CaBi2, slab model of the (001) surface, around 9 Å in thickness / LDA (remark: doubtful) / electronic DOS in a window of about ±0.2 eV centered on the Fermi energy: 0.433 states/eV per atom
ordered Hf0.5Zr0.5C(11-20) (R-3m, no. 166), t_film = 8.2 Å / GGA-PBEsol / electronic DOS in a window of about ±0.2 eV centered on the Fermi energy: 0.402 states/eV per atom
LiAuAsCl (Pmmn, no. 59) / GGA-PBEsol (remark: doubtful: the k-mesh, or the interpolation on it, may be too coarse) / electronic DOS in a window of about ±0.2 eV centered on the Fermi energy: 0.164 states/eV per atom
SnCuO2(100) (P4/nmm, no. 129), t_film = 7.7 Å / GGA-PBEsol / electronic DOS in a window of about ±0.2 eV centered on the Fermi energy: 0.388 states/eV per atom